crystal, space group, case, theory, result
SiC, No. 186, "wurtzite phase, under pure shear stress on the (10-10) plane in the [-12-10] direction", r2SCAN, relative volume change at 21% shear strain -0.2 %; relative volume change at 24.5% shear strain -0.5 %; relative volume change at 28% shear strain -1.1 %; relative volume change at 31.5% shear strain -1.8 %; relative volume change at 35% shear strain -2.9 %
InP, No. 216, "periodically ordered alloy containing 1 Bi_P per 8 P lattice sites, neutral In8P7Bi supercell, space group F-43m, (111)[11-2] shear, all other stress components relaxed", r2SCAN, relative volume change at 35% shear strain -5.4 %; relative volume change at 38.5% shear strain -6.1 %; relative volume change at 42% shear strain -6.9 %